DFT results

At the OFR2 level, double perovskite OsCuBa2O6 shows a DOS within ~0.2 eV of EF of 0.676 states/eV per atom, a spin polarisation near the Fermi level of 54.82 % and a largest single-site spin moment (m_max) of 0.881 μ_B. At the r2SCAN level, MoRu4Co3 in Cmm2 (at 1.5 GPa) shows a DOS within ~0.2 eV of EF of 0.932 states/eV per atom, a spin polarisation near the Fermi level of -5.69 % and a largest single-site spin moment (m_max) of 1.342 μ_B. At the rev-vdW-DF2 level, Cu3TaZr2 in P4/mmm, No. 123 shows a DOS within ~0.2 eV of EF of 0.988 states/eV per atom. At the r2SCAN level, Al3Rh4Sc in Pmmm, No. 47 (constrained to the ScRh4Ga3 lattice) shows a DOS within ~0.2 eV of EF of 0.277 states/eV per atom.